Relaxed structures from a DFT study of interstitial Na in Zn4SeS3 (P-43m)

They can include metastable forms and reference structures, such as a clean host or a free molecule. Learned potentials proposed many of the starting structures, and made any amorphous part.

A periodic cell (NaS18Se6Zn24, charge -1), relaxed in HSE06:
49
Lattice="-5.4591 -5.4591 5.4591 -5.4591 5.4591 5.4591 -5.4591 0 -10.9182" pbc="T T T"
Zn -6.857 1.369 -6.873
S -8.074 -2.657 -5.658
Se -10.908 0 -5.45
Se -5.466 -0.027 -5.452
S -8.192 2.76 -5.537
Zn -4.005 1.31 -4.07
Zn -9.462 1.436 -4.112
Zn -6.858 -1.464 -3.966
Zn -8.839 -3.179 -3.302
S -10.865 2.765 -2.823
S -11.075 -2.66 -2.709
S -2.673 -0.025 -2.724
S -8.176 0.09 -2.731
S -5.318 2.609 -2.658
Zn -7.085 -3.785 -1.654
Zn -12.187 1.45 -1.563
Zn -9.466 -1.431 -1.409
Zn -3.967 -1.401 -1.368
Zn -6.848 1.412 -1.37
Zn -9.513 3.995 -1.359
Se -10.933 -0.028 0.003
Se -5.452 -0.045 -0.006
Se -0.051 0.019 0.002
S -8.184 2.679 0.041
S -8.198 -2.685 0.144
Na -13.814 0.191 0.244
Zn -4.044 1.375 1.345
Zn -6.84 4.094 1.326
Zn -1.41 -1.374 1.367
Zn -9.495 1.344 1.412
Zn -12.175 -1.642 1.496
Zn -6.839 -1.389 1.467
S -5.521 2.654 2.639
S -5.455 -2.736 2.743
S -2.744 0.01 2.7
S -10.739 2.76 2.727
S -13.526 -0.299 2.792
S -8.186 -0.018 2.776
Zn -4.069 -1.382 4.021
Zn -4.286 4.002 3.98
Zn -6.856 -4.056 4.068
Zn -9.564 -1.343 4.123
Zn -6.871 1.385 4.084
S -8.209 -2.708 5.445
Se -11.026 0.107 5.367
S -8.182 2.687 5.505
Zn -9.591 1.358 6.836
Zn -6.924 -1.363 6.855
S -8.258 0.003 8.212

A periodic cell (NaS18Se6Zn24, charge +1), relaxed in DD-RSH-CAM:
49
Lattice="-5.4591 -5.4591 5.4591 -5.4591 5.4591 5.4591 -5.4591 0 -10.9182" pbc="T T T"
S -8.163 0.021 -8.15
Zn -9.501 -1.382 -6.833
Zn -6.858 1.415 -6.808
Se -10.904 -5.411 -5.445
S -8.158 -2.724 -5.436
Se -10.885 0.025 -5.429
Se -5.432 0.026 -5.443
S -8.159 2.8 -5.436
Zn -9.46 1.415 -4.063
Zn -6.815 -1.381 -4.038
Zn -12.319 -1.33 -4.033
Zn -9.639 -3.895 -3.91
S -10.812 2.843 -2.794
S -5.421 -2.698 -2.711
S -8.153 0.022 -2.722
S -2.68 0.005 -2.7
S -13.64 0.051 -2.673
S -10.963 -2.616 -2.618
S -5.348 2.665 -2.627
Zn -12.138 1.564 -1.503
Zn -6.806 -4.017 -1.377
Zn -4.023 -1.384 -1.381
Zn -9.457 4.13 -1.379
Zn -9.45 -1.347 -1.348
Zn -6.837 1.379 -1.344
S -8.157 -2.715 0.021
Na -13.617 0.03 0.024
Se -10.874 0.048 0.032
Se -5.428 -0.015 0.024
S -8.172 2.751 -0.007
Zn -9.451 -4.077 1.409
Zn -6.835 -1.383 1.428
Zn -1.407 -1.348 1.396
Zn -9.473 1.448 1.441
Zn -4.019 1.38 1.392
Zn -6.856 4.089 1.382
Zn -12.122 -1.493 1.555
S -8.178 0.005 2.747
S -13.595 0.051 2.719
S -5.51 2.665 2.673
S -5.436 -2.698 2.758
Zn -4.198 3.968 3.951
Zn -6.845 -4.01 4.065
Zn -9.462 -1.369 4.124
Zn -6.866 1.381 4.097
S -8.145 -2.707 5.512
Se -10.888 0.025 5.483
S -8.16 2.744 5.484
Zn -9.512 1.443 6.883

A periodic cell (NaS18Se6Zn24, net moment 1 μB), relaxed in DD-RSH-CAM:
49
Lattice="-5.4591 -5.4591 5.4591 -5.4591 5.4591 5.4591 -5.4591 0 -10.9182" pbc="T T T"
Zn -6.892 1.379 -6.857
S -8.095 -2.698 -5.573
Se -5.465 0.008 -5.456
S -8.199 2.791 -5.509
Se -10.93 -5.393 -5.42
Se -10.911 0.005 -5.442
Zn -9.47 1.434 -4.107
Zn -6.848 -1.409 -4.015
Zn -8.964 -3.395 -3.406
S -10.852 2.807 -2.828
S -11.041 -2.675 -2.688
S -2.695 -0.024 -2.72
S -8.186 0.054 -2.742
S -5.355 2.634 -2.66
Zn -12.163 1.479 -1.567
Zn -6.868 -3.978 -1.426
Zn -9.493 -1.402 -1.417
Zn -4.017 -1.408 -1.386
Zn -6.863 1.391 -1.371
Zn -9.517 4.072 -1.39
S -8.193 -2.712 0.048
Se -10.914 0 0
Se -5.458 -0.036 -0.008
S -8.207 2.717 -0.007
Na -13.763 0.126 0.127
Zn -1.414 -1.348 1.348
Zn -9.464 -4.115 1.393
Zn -6.85 -1.399 1.427
Zn -9.503 1.389 1.409
Zn -4.04 1.366 1.359
Zn -6.877 4.064 1.356
Zn -12.158 -1.579 1.479
S -5.532 2.641 2.644
S -5.469 -2.73 2.74
S -8.2 -0.018 2.738
S -2.751 -0.008 2.728
S -10.848 2.742 2.729
S -13.545 -0.107 2.752
Zn -4.316 4.006 3.98
Zn -6.849 -4.065 4.073
Zn -9.517 -1.376 4.102
Zn -4.084 -1.401 4.051
Zn -6.885 1.367 4.076
S -8.192 -2.722 5.462
Se -10.939 0.031 5.453
S -8.184 2.704 5.479
Zn -6.906 -1.365 6.855
Zn -9.539 1.401 6.876
S -8.231 0.004 8.232

A periodic cell (NaS18Se6Zn24, charge -1), relaxed in DD-RSH-CAM with forces of up to 0.11 eV/Å left:
49
Lattice="-5.4591 -5.4591 5.4591 -5.4591 5.4591 5.4591 -5.4591 0 -10.9182" pbc="T T T"
Zn -6.859 1.362 -6.868
S -8.073 -2.682 -5.658
S -8.197 2.768 -5.545
Se -10.904 0.002 -5.447
Se -5.483 -0.037 -5.436
Zn -4.001 1.294 -4.063
Zn -9.458 1.447 -4.113
Zn -6.873 -1.491 -3.941
Zn -8.883 -3.236 -3.346
S -10.864 2.773 -2.82
S -11.078 -2.671 -2.716
S -2.657 -0.026 -2.707
S -8.179 0.098 -2.735
S -5.313 2.605 -2.656
Zn -7.085 -3.777 -1.652
Zn -12.18 1.436 -1.577
Zn -9.453 -1.444 -1.424
Zn -3.959 -1.402 -1.36
Zn -6.85 1.415 -1.373
Zn -9.516 4.008 -1.359
Se -10.92 -0.035 -0.004
Se -5.454 -0.045 -0.006
S -8.187 2.683 0.036
S -8.207 -2.688 0.152
Na -13.789 0.174 0.227
Zn -4.046 1.381 1.347
Zn -6.846 4.098 1.319
Zn -1.402 -1.359 1.378
Zn -9.492 1.338 1.409
Zn -12.167 -1.649 1.488
Zn -6.839 -1.39 1.467
S -5.525 2.665 2.638
S -5.454 -2.731 2.746
S -2.751 0.012 2.706
S -10.725 2.756 2.734
S -13.53 -0.286 2.773
S -8.182 -0.018 2.776
Zn -4.066 -1.39 4.029
Zn -4.291 4.012 3.987
Zn -6.85 -4.041 4.08
Zn -9.572 -1.335 4.117
Zn -6.869 1.389 4.081
S -8.218 -2.696 5.447
Se -11.038 0.12 5.355
Se -5.49 -5.409 5.49
S -8.166 2.693 5.513
Zn -9.595 1.368 6.83
Zn -6.927 -1.358 6.855
S -8.27 0.006 8.208
